DFT results

r2SCAN+rVV10 run on Cl2 on a Ge(100)-(2×1) slab whose dimer atoms each carry one Cl, coverage 0.78 per nm², intact (remark: at best metastable, as a reacted form is lower in r2SCAN+rVV10) finished: closest nonbonded Cl···Cl contact between adsorbate and surface = 3.15 Å, largest change in Cl-Cl bond length on adsorption = 0.008 Å
r2SCAN+rVV10 run on TiCl4 adsorbed on chlorinated α-Al2O3(0001), with 5.1 terminal Cl and 5.1 bridging OH per nm², coverage 0.73 per nm², intact finished: closest nonbonded Cl···Cl contact between adsorbate and surface = 3.71 Å, maximum change in Ti–Cl bond length upon adsorption = 0.001 Å